PET-OMat-S (machine-learned potential) predicts that Zn substituting for Nb in D022 NbPd3 [I4/mmm] (1 in 9) has a ΔE_sub of 0.15 eV.
DFT (PBEsol) predicts that silicon on the arsenic site (site 2 of 4) in Al3As6Ga2In [R3, #146] (1/24 substitution) has a ΔE_sub of 1.83 eV.
DFT (PBEsol) predicts that germanium on the gallium site in GaNiSn [F-43m, #216] (1/8 substitution) has a ΔE_sub of 0.25 eV.
HSE06 hybrid DFT predicts that indium on the magnesium site (13-fold site) in Ga2Mg6Pt [P31m, #157] (1/36 substitution) has a ΔE_sub of 0.16 eV.